| formula | space group | case | theory | remark | result |
|---|---|---|---|---|---|
| water attack facilitated by NH3(aq) on the SiN_x model cluster SiF3-N(SiH3)2 with rupture of the Si–N bond | - | extra explicit waters: 3, etchant: 1 M, mechanism: associative | LC-ωPBE-D3(BJ)/SMD//B3LYP-D4 | this method missed its lab check; in ωB97M-V/SMD it lies below a neighboring minimum, so is no barrier from that side | G_rel of the 2nd TS (2 H transfers, T = 25 °C, zero at isolated reactants) -4.2 kJ mol⁻¹ |
| Si–Si backbond cleavage by aqueous HF2⁻ at SiF-Si in the H-terminated Si9 dimer cluster model of Si(100) | - | extra explicit waters: 3, etchant: 1 M, mechanism: associative | r²SCAN-D4/SMD//B3LYP-D4 | this method missed its lab check; the change with temperature is unreliable; rough, as its top isn't a saddle; B3LYP-D4 and ωB97M-V disagree, so the saddle may be misplaced | log10 of the reaction rate per bond in 1/s from the Eyring equation at 80 °C with 1 M etchant 1.1 |
| Cu | Fm-3m | B step (close-packed, with a triangular microfacet) on the (111) surface, unreconstructed, one layer high | RPBE on rescaled PBEsol geometries | the same calculation in r2SCAN+rVV10 missed its lab check | isolated-step energy per unit length (extrapolated from terrace widths of 5.1 to 13.8 Å) 83.3 meV/Å |
| Mo5Si3 | I4/mcm, tetragonal | point defect V_Mo, Wyckoff site with 4 equivalent positions per conventional cell, point symmetry -42m | RPBE + dilute-defect thermodynamics with r²SCAN vibrations | the same calculation in r2SCAN missed its lab check on diffusion in compounds | log₁₀ of the thermal-equilibrium defect concentration per lattice site at 400 °C at exact stoichiometry -7.7; base-10 logarithm of the equilibrium number of defects per lattice site at 400 °C in off-stoichiometric material with 0.2 at.% excess molybdenum -9.7; base-10 logarithm of the equilibrium number of defects per lattice site at 400 °C in off-stoichiometric material with 0.2 at.% excess silicon -5.3 |
| amorphous HfO2 with 6.7 OH/nm² | - | reaction Hf(MeCp)2Me2 → Hf(MeCp)2Me* + Me* (Hf(MeCp)2Me2 = dimethylbis(methylcyclopentadienyl)hafnium), A = 1.19 nm² per cell | ωB97M-V//r²SCAN+rVV10 | r2SCAN+rVV10 missed its lab check on barriers; a lower path may exist; crowded by its periodic images; one patch of a glass that a learned potential made; other bonds change too | activation barrier relative to the adsorbed state 1.56 eV |
| reaction Rh(C2H4)2Cp(g) + AlI3(g) + 1/2 H2(g) → RhAl(s) + CpH(g) + 2 C2H4(g) + 3/2 I2(g) | - | - | rev-vdW-DF2 | this method missed its lab check, putting depositions too far uphill | electronic contribution to the reaction energy 0.91 eV; free energy change of the reaction at 200 °C, 1 bar of each gas -0.50 eV; free energy change of the reaction at 300 °C, 1 bar of each gas -0.78 eV; free energy change of the reaction at 400 °C, 1 bar of each gas -1.06 eV |
| bilayer of α-In2Se3-type In2S3 (fourfold side down) on α-In2Se3-type In2S3 (fourfold side up) in AcBbA CbBaC stacking | - | anion positions in capital letters, lowest atomic plane first | r²SCAN+rVV10 | not checked against measurements; a layer's own planes slip at some shifts, so it may keep its form only by symmetry | energy relative to AcBbA BaAcB stacking 5.28 meV per unit cell; interlayer distance between facing atomic planes 3.009 Å; interlayer shear mode frequency in the rigid-layer approximation 14.7 1/cm; layer-breathing mode (LBM) frequency for rigid layers 24.3 1/cm |
| A-La2O3 | - | N_O–V_O complex, charge -1, on the O site with 6 La at 2.73 Å and the O site with 4 La at 2.37 to 2.45 Å, atom: O with 6 La at 2.65 to 2.83 Å and 1 N at 3.25 Å, 3.3 Å from the defect | r²SCAN | leaves out electrons in basins with no nucleus | net Bader charge on O in the ground state -1.44 e; change in O Bader charge relative to the perfect crystal 0.00 e |
| gas-phase EI fragmentation CF2Cl2 + e⁻ → [CF2Cl]⁺ + Cl + 2e⁻ | - | - | PBE0-D3(BJ)//ωB97X-D3(BJ) | - | thermodynamic threshold (T = 0 K) 11.91 eV |
| pristine W(110) | - | ordered monolayer of the thiol C7H8S (R-SH → RS* + ½ H2, R = benzyl) | r²SCAN+rVV10 on rev-vdW-DF2 geometries | not checked against measurements; a small difference, which magnifies errors | ΔE_rxn per additional molecule for a coverage change from 3.54 to 4.04 nm⁻² (exothermic if negative) -2.5 eV; ΔE_rxn per additional molecule for a coverage change from 4.04 to 4.72 nm⁻² (exothermic if negative) -2.5 eV |
| bare Ru(0001) surface | - | reaction HfCp(NMe2)3 → C11H22HfN3* + H* (by C-H scission; HfCp(NMe2)3 = (cyclopentadienyl)tris(dimethylamido)hafnium) at a full inhibitor layer of benzaldehyde (bound by benzaldehyde → C7H5O* + ½ H2; 2.5 per nm²), at a gas pressure of 10 Pa, in a 1.57 nm² simulation cell | transition-state theory on r²SCAN+rVV10 | not checked against measurements; a product has no bond to the surface, and might desorb; assumes that the H is carried off; with estimated vibrations | log10(net TOF / s⁻¹) at 150 °C, without competing reactions -8.7; log10(net TOF / s⁻¹) at 250 °C, without competing reactions -8.4; log10(net TOF / s⁻¹) at 350 °C, without competing reactions -8.1 |
| amorphous indium gallium zinc oxide with an atomic ratio of In:Ga:Zn = 1:4:1 | - | O atom (bonded to 2 In and 1 Ga; 3.23 Å from the defect) at interstitial H (charge -1; as a hydroxyl; nearest metals Ga at 2.4 Å, Zn at 2.6 Å, In at 2.8 Å, In at 2.9 Å and Ga at 3.2 Å) | r²SCAN | not checked against measurements; a learned potential made the glass; metals trap two of the electrons, and in HSE06 such forms are almost never as stable as charge +1; without the cell's charged background, about 0.2 eV higher per unit of positive charge; with the core hole its sign may differ | O 1s binding energy shift in the initial-state approximation, relative to the O mean in the pristine film -0.58 eV; initial-state O 1s core-level shift (CLS) from the same atom's binding energy in the pristine structure -0.66 eV |